gaseous Co(iPr-amd)⁻, quartet, anion of: (N,N'-diisopropylacetamidinato)cobalt by ωB97M-V//ωB97X-D3(BJ) (remark: the doublet is spin-contaminated, so the true gap may differ much; a ground state's spin is unsure) → ΔE_elec (doublet − quartet) 0.26 eV
gaseous W(NH2)2⁺, quartet, cation of: diamidotungsten by B2GP-PLYP-D3(BJ)//ωB97X-D3(BJ) (remark: the doublet is spin-contaminated, so the true gap may differ much) → ΔE_elec (doublet − quartet) 0.39 eV
gaseous Nb(SH)2, name: bis(sulfanyl)niobium by ωB97M-V//ωB97X-D3(BJ) (remark: the doublet is spin-contaminated, so the true gap may differ much) → ΔE_elec (doublet − quartet) 0.35 eV
gaseous MoH4⁺, quartet, rearranged, cation of: molybdenum tetrahydride by B2GP-PLYP-D3(BJ)//ωB97X-D3(BJ) (remark: the doublet is spin-contaminated, so the true gap may differ much) → ΔE_elec (doublet − quartet) 0.22 eV
gaseous Ir(acac)⁻, quartet, anion of: (acetylacetonato)iridium by PBE0-D3(BJ)//ωB97X-D3(BJ) (remark: a ground state's spin is unsure) → ΔE_elec (doublet − quartet) 0.05 eV
gaseous MoO2⁻, quartet, anion of: molybdenum dioxide by ωB97M-V//ωB97X-D3(BJ) (remark: the doublet is spin-contaminated, so the true gap may differ much) → ΔE_elec (doublet − quartet) 0.41 eV
gaseous FeF(CO)3, name: tricarbonylfluoroiron by r2SCAN-D4//ωB97X-D3(BJ) (remark: a ground state's spin is unsure) → ΔE_elec (doublet − quartet) -0.13 eV
gaseous WCl4⁻, quartet, anion of: tungsten tetrachloride by B2GP-PLYP-D3(BJ)//ωB97X-D3(BJ) (remark: the doublet is spin-contaminated, so the true gap may differ much) → ΔE_elec (doublet − quartet) 0.27 eV
gaseous MoO(OMe), name: methoxooxomolybdenum by r2SCAN-D4//ωB97X-D3(BJ) (remark: the doublet is spin-contaminated, so the true gap may differ much) → ΔE_elec (doublet − quartet) 0.52 eV
gaseous TaCl(OH), name: chloro(hydroxo)tantalum by r2SCAN-D4//ωB97X-D3(BJ) (remark: the doublet is spin-contaminated, so the true gap may differ much; a ground state's spin is unsure) → ΔE_elec (doublet − quartet) 0.09 eV
gaseous TiEtCl⁻, quartet, rearranged, anion of: chloro(ethyl)titanium by r2SCAN-D4//ωB97X-D3(BJ) (remark: the doublet is spin-contaminated, so the true gap may differ much; a ground state's spin is unsure) → ΔE_elec (doublet − quartet) 0.15 eV
gaseous Rh(O)H⁺, quartet, cation of: hydridooxorhodium by r2SCAN-D4//ωB97X-D3(BJ) (remark: the doublet is spin-contaminated, so the true gap may differ much) → ΔE_elec (doublet − quartet) 0.34 eV
gaseous WMe3, name: trimethyltungsten by ωB97M-V//ωB97X-D3(BJ) (remark: the doublet is spin-contaminated, so the true gap may differ much) → ΔE_elec (doublet − quartet) 0.50 eV
gaseous Ru(PhEt)⁻, quartet, anion of: (ethylbenzene)ruthenium by PBE0-D3(BJ)//ωB97X-D3(BJ) (remark: the doublet is spin-contaminated, so the true gap may differ much) → ΔE_elec (doublet − quartet) 0.35 eV
gaseous Nb(OEt)2, name: diethoxoniobium by B2GP-PLYP-D3(BJ)//ωB97X-D3(BJ) (remark: the doublet is spin-contaminated, so the true gap may differ much) → ΔE_elec (doublet − quartet) 0.49 eV
gaseous CoCl(CO)3⁺, quartet, cation of: tricarbonylchlorocobalt by r2SCAN-D4//ωB97X-D3(BJ) (remark: a ground state's spin is unsure) → ΔE_elec (doublet − quartet) -0.23 eV
gaseous WCp(NO)⁻, quartet, anion of: (cyclopentadienyl)(nitrosyl)tungsten by B2GP-PLYP-D3(BJ)//ωB97X-D3(BJ) (remark: spin-contaminated) → ΔE_elec (doublet − quartet) 0.08 eV
gaseous Ta(SH)⁺, quartet, cation of: (sulfanyl)tantalum by PBE0-D3(BJ)//ωB97X-D3(BJ) (remark: the doublet is spin-contaminated, so the true gap may differ much) → ΔE_elec (doublet − quartet) 0.35 eV
gaseous WFCl⁻, quartet, anion of: chlorofluorotungsten by r2SCAN-D4//ωB97X-D3(BJ) (remark: the doublet is spin-contaminated, so the true gap may differ much; a ground state's spin is unsure) → ΔE_elec (doublet − quartet) 0.15 eV
gaseous NbI2, name: niobium diiodide by B2GP-PLYP-D3(BJ)//ωB97X-D3(BJ) (remark: the doublet is spin-contaminated, so the true gap may differ much) → ΔE_elec (doublet − quartet) 0.55 eV
gaseous FeF2(CO)2⁻, quartet, anion of: dicarbonyldifluoroiron by B2GP-PLYP-D3(BJ)//ωB97X-D3(BJ) (remark: a ground state's spin is unsure) → ΔE_elec (doublet − quartet) 0.34 eV
gaseous PtF4⁺, quartet, cation of: platinum tetrafluoride by B2GP-PLYP-D3(BJ)//ωB97X-D3(BJ) (remark: the doublet is spin-contaminated, so the true gap may differ much) → ΔE_elec (doublet − quartet) 0.40 eV
gaseous Co(SiCl3)⁻, quartet, anion of: (trichlorosilyl)cobalt by r2SCAN-D4//ωB97X-D3(BJ) (remark: the doublet is spin-contaminated, so the true gap may differ much; a ground state's spin is unsure) → ΔE_elec (doublet − quartet) 0.02 eV
gaseous Ru(CO)(NH3)⁺, quartet, cation of: ammine(carbonyl)ruthenium by r2SCAN-D4//ωB97X-D3(BJ) (remark: a ground state's spin is unsure) → ΔE_elec (doublet − quartet) 0.15 eV